Calculations on a Pb substitutional on Bi (site 1 of 2) in Bi$_2$InSb$_3$Te$_9$ [P3m1] (on 1 of 6 sublattice sites) with HSE06+D3(BJ) yield a theoretical highest occupied to lowest unoccupied eigenvalue gap of 0.000 eV.